DFT results

DFT-PBEsol gives the (110) surface of NaO (space group Cmce) (10.7 Å film) an electron affinity χ of 1.25 eV.

DFT-PBEsol gives an atomically thin sheet of Mo2SSeTe2 (remark: doubtful) an electron affinity χ of 3.85 eV.